Simulation summary

BaCa2Ag3O6 in C2/m, on the lattice of BaSr2Ag3O6 by optB88-vdW -> N(E) within ~0.4 eV of E_F 0.183 states/eV per atom
monoclinic SnSeO5 in C2/c, No. 15 by DFT (PBEsol) -> E_form -1.03 eV atom⁻¹
tetragonal Ti4MnAu3 in P4/mmm, No. 123 by MS0 (remark: doubtful: it includes the strain energy of another functional's geometry) -> E_form -0.56 eV atom⁻¹
B4N3P in Amm2 by rSCAN (remark: doubtful: it includes the strain energy of another functional's geometry) -> E_form -0.60 eV atom⁻¹
CFN in I4mm by optB88-vdW -> E_form -0.10 eV atom⁻¹
trigonal ordered Sn1.5Si1.5Pb in P3m1, No. 156 by AM05 -> calculated bandgap 0.00 eV
Ir2NiCu2Al5 in Cm by DFT (r2SCAN) -> N(E) within ~0.2 eV of E_F 0.379 states/eV per atom
tetragonal Ti2MnIr2PdAl2 in P-4m2, No. 115, (001) in-plane biaxial strain of +1.6% by DFT (r2SCAN) -> mean atomic volume 14.1 A^3/atom
trigonal W3S2Se2Te2 in P3m1, No. 156, P = 1.5 GPa by rev-vdW-DF2 -> mean atomic volume 21.1 A^3/atom
rhombohedral MgSn2As2 in R-3m, No. 166 by r2SCAN+D3(BJ) -> N(E) within ~0.2 eV of E_F 0.240 states/eV per atom
tetragonal UIr2Ge2 in I4/mmm, No. 139, (001) in-plane biaxial strain of +2% by HSEsol (remark: not the ground state) -> N(E) within ~0.2 eV of E_F 0.318 states/eV per atom, spin polarization around the Fermi energy 5.23 %, highest spin magnetic moment among all atomic sites 2.125 Bohr magnetons
Co6Al2BC in R-3m by HLE17 -> calculated bandgap 0.00 eV
tetragonal CdScBi in P4/nmm, No. 129 by vdW-DF2 -> E_form -0.32 eV atom⁻¹
rhombohedral PdHg6 in R-3m, No. 166 by PET-OMat-S (machine-learned potential) (remark: without LO-TO splitting) -> maximum zone-center phonon frequency (no LO-TO splitting) 127 cm^-1
monoclinic Ti3B2O in C2/m, No. 12 by DFT (PBEsol) -> elastic Debye temperature θ_D 747.7 K
Cd2HgZnTe4 in Pm by Stillinger-Weber (force field) -> Voigt–Reuss–Hill shear modulus 18.73 GPa, VRH-averaged elastic modulus E 49.36 GPa, VRH Poisson's ratio 0.318, aggregate compressional wave velocity V_P 3.308 km/s, transverse sound velocity v_t of the polycrystalline aggregate 1.709 km/s, elastic Debye temperature θ_D 178.7 K